Calculated properties

With r²SCAN, we obtain for tetragonal Cl6 K2 Pb1 Sn1 [No. 123] a ΔEf of -1.56 eV atom⁻¹.
Calculations on tetragonal Ca1 O6 Sr1 Ti2 [No. 99] with MACE-MPA-0+D3(BJ) (machine-learned potential) yield a ΔEf of -3.35 eV atom⁻¹.
Calculations on orthorhombic Al4 As3 P1 [No. 38] with GGA-PBEsol yield a ΔEf of -0.46 eV atom⁻¹.
Calculations on Sn2HfS5Se [P3m1] with PET-MAD-S 1.6 (machine-learned potential) (remark: doubtful: it includes the strain energy of another functional's geometry) yield a ΔEf of -0.93 eV atom⁻¹.
With LDA, we obtain for Cs2CuBiI6 [P4/mmm] (remark: doubtful: it includes the strain energy of another functional's geometry) a ΔEf of -1.07 eV atom⁻¹.
With MACE-MPA-0 (machine-learned potential), we obtain for tetragonal Ge1 O8 Si2 Zr1 [No. 119] a ΔEf of -2.59 eV atom⁻¹.
With GGA-PBE, we obtain for antiperovskite Sc3BIn a ΔEf of -0.41 eV atom⁻¹.
With r²SCAN, we obtain for TiMnSi2 [Pmn21] (remark: doubtful: it includes the strain energy of another functional's geometry) a ΔEf of -0.44 eV atom⁻¹.